First-principles data

With r2SCAN meta-GGA, we obtain for W on Hf's site near the interface of monoclinic HfO2(001) on amorphous SiO2 (1.1 Å into the monoclinic HfO2 from interface 2, at a site bonded to 7 O) (remark: one site in one model; shallow levels aren't counted; includes a wider rearrangement of the stack) a most stable charge state for EF at the valence band maximum of monoclinic HfO2 of 2 e and a stable charge with the Fermi level at the CBM of monoclinic HfO2 of -2 e.

Calculations on the reaction Cu* + Cl* + Hhfac(g) → Cu vacancy + Cu(hfac)(g) + HCl(g) at a top Cu atom (originally bonded to 3 Cl) on CuCl(110) surface (lateral cell area of 1.60 nm²) with RPBE//r²SCAN+rVV10 (remark: r2SCAN+rVV10 missed its lab check on which materials etch; the whole slab distorted, so it may not be the real surface) yield an overall reaction energy per removed atom of 1.73 eV.

Calculations on hydrogen transfer to the surface (N(CH3)2* → CH3NCH2* + H*) on Si-terminated TaSi2(10-12) with an initial Si adatom density of 11.8 nm⁻² (simulation cell of 1.53 nm² in the surface plane) with r²SCAN+rVV10//rev-vdW-DF2 (remark: the same calculation in rev-vdW-DF2 missed its lab check on clean surfaces' barriers) yield a barrier height from the adsorbed reactant to the transition state of 1.37 eV, a reverse activation energy relative to the separately adsorbed products of 1.86 eV and a ΔΔE_TS (covered − clean, each vs. gas phase) of -0.11 eV.

With DD-PBE0 on HSE06 geometries, we obtain for In on Hf's site next to Y on Hf's site in monoclinic HfO2 [P21/c] (charge -1, spin 1/2, about C1 symmetry, nucleus: Y with 7 O at 2.17 to 2.34 Å, part of the defect, 4.3 Å from the atom with the most spin) (remark: this charge is never the stable one; the isotropic part lacks core polarization) an A_iso(⁸⁹Y) of -1.58 MHz and an axial component b of the ⁸⁹Y hyperfine tensor (where A∥ = a + 2b) of -0.56 MHz.

Calculations on an In atom (bonded to 6 O; 2.79 Å from the defect) at interstitial H (charge +1; as a hydroxyl; nearest metals In at 2.6 Å, In at 2.7 Å, Ga at 2.7 Å, In at 2.8 Å and In at 3.0 Å) in amorphous InGaZnO_x (In/Ga/Zn molar ratio 2/1/2) with LAK on r²SCAN geometries (remark: such values missed their lab check, which had only other elements; a learned potential made the glass) yield a ¹¹⁵In quadrupole coupling C_Q (eQV_zz/h) of -286 MHz.

With RPBE, we obtain for diffusion of the interstitial B along the (112)[1-10] symmetric tilt grain boundary in C11b WSi2 (remark: not checked against measurements) an E_segr vs the same defect in bulk WSi2 (<0 = bound) of -1.88 eV.

Calculations on a complex of vanadium at the Si position and Ga at the Si position in 4H-silicon carbide (4H polytype, charge -1, spin 1/2, on the hexagonal site of Si and the quasi-cubic site of Si, about Cs symmetry, nucleus: C with 3 Si at 1.87 Å and 1 V at 1.97 Å, 1.97 Å from the atom with the most spin, mean of 2 alike) with HSE06 hybrid DFT yield a smallest-magnitude principal component of the carbon-13 HFC tensor of -15.9 MHz, a principal ¹³C hyperfine coupling constant of intermediate magnitude of -18.0 MHz, a largest-magnitude principal value of the ¹³C hyperfine tensor of -19.3 MHz and a core-polarization correction to the ¹³C Fermi-contact hyperfine coupling of 3.28 MHz.

With PBEsol on r²SCAN geometries, we obtain for migration of the Bi interstitial in Ta5N6 [P6_3/mcm] (remark: not checked against measurements) a ΔE (true interstitial − most stable form, on a host atom's site) of 0.25 eV.

Calculations on the first intermediate in the aqueous cleavage of the Si-O bond of Si(OSiH3)3-OH (a cluster model of SiO2) by water (helped by F⁻) (3 further explicit waters, etchant at 1 mol/L, associative path; at this point: adduct) with ωB97M-V/SMD//B3LYP-D4 yield a Wiberg bond order between the central Si and the leaving O of 0.70, a central Si atomic charge (IAO) of 1.86 e and a charge of the departing O atom in the intrinsic atomic orbital basis of -0.91 e.

With PBEsol on HSE06 geometries, we obtain for the V_Si-Ga_Si complex in zincblende Si0.5Ge0.5 (an ordered alloy, charge 0, spin 1/2, about C1 symmetry, nucleus: Ga with 4 Ge at 2.42 to 2.56 Å, part of the defect, 4.38 Å from the atom with the most spin) an atomic spin population (Voronoi partitioning) of 0.006 electrons.

Calculations on Zn_i in diamond-cubic germanium (at the measured lattice, charge +1, spin 1/2, about Td symmetry, nucleus: Ge with 4 Ge at 2.44 to 2.45 Å, 10.11 Å from the atom with the most spin, mean of 12 alike) with DD-PBE0 on HSE06 geometries (remark: probably depends on the cell's size) yield an atomic spin population (Voronoi partitioning) of 0.005 electrons.

With HSE06-D3(BJ)//r²SCAN+rVV10 with a ωB97M-V cluster correction, we obtain for the etch step (*Si)3Si(OH) + HF(g) + H2O(g) → (*Si)2SiF(OH) + *SiH + H2O(g) (HF breaking the Si-Si back bond, with H2O as the proton's relay) on (111) face of silicon with all top-layer atoms singly terminated by OH (periodic slab with a lateral area of 1.15 nm²) (remark: r2SCAN+rVV10 missed its lab check on barriers; a higher saddle may lie on the way) an activation energy Ea with respect to the adsorbed reactant state of 2.08 eV, a relative TS energy (separated reactants = 0) of 0.57 eV and an E(TS) − E(adsorbed products) of 1.92 eV.

Calculations on Os_Al in ScAl [Pm-3m] (Δμi ≤ 0 and vacancy E_f ≥ 0 as the only bounds on the rich limits, no limits from other compounds) with r2SCAN meta-GGA (remark: not checked against measurements) yield an Os impurity formation energy in the Sc-rich limit, referenced to bulk Os of -1.61 eV and an Os impurity formation energy in the Al-rich limit, referenced to bulk Os of -0.63 eV.

Calculations on the aqueous cleavage of the Si-N bond of Si(NH2)F2-NHSiH3 (a cluster model of silicon nitride) by HF with H3PO4 (3 further explicit waters, etchant at 1 mol/L, its parts already together, associative path) with ωB97M-V/SMD//B3LYP-D4 (remark: this method missed its lab check; the change with temperature is unreliable; probably overstates the barrier, as another protonated group would leave first; ωB97M-V's Si-N barriers are far below those from measured etch rates) yield a free energy of activation ΔG_act (80 °C, max. rise from reactants or any prior minimum) of 86.2 kJ mol⁻¹, a per-bond log10 TST rate (rate in s⁻¹) for 1 M preassociated etchant at T = 80 °C of 0.1, a free energy of activation ΔG_act (160 °C, max. rise from reactants or any prior minimum) of 86.0 kJ mol⁻¹ and a per-bond log10 TST rate (rate in s⁻¹) for 1 M preassociated etchant at T = 160 °C of 2.6.

Calculations on the band of the antisymmetric C-H stretch of CH3 bonded to N (the 3rd highest in wavenumber of 3 such; one mode per cell) at the reacting site before the step O-H* + (O)2Hf(NEtMe)2* → (O)3Hf(NEtMe)* + HNEtMe (earlier: Hf(NEtMe)4 binds at O-H and loses NEtMe as HNEtMe, then the grafted group loses NEtMe as HNEtMe to another O-H) on amorphous SiO2 with 4.1 OH/nm² (lateral cell size 1.5 nm²) with rev-vdW-DF2 (remark: one small patch, and a learned potential made the glass) yield an average length of the stretching bonds of 1.109 Å.

Calculations on O vacancy in amorphous In–Ga–Sn–O with a cation ratio In:Ga:Sn of 1:1:1 (site-averaged value) with HSE06 (relaxed in HSE06) (remark: a learned potential made the glass; probably too shallow; leaves out levels buried in the valence band, so may be too shallow; some of its traps are shallow in r2SCAN, and may ionise in a larger cell) yield an occupied KS defect level relative to the CBM, charge state 0 of -1.39 eV.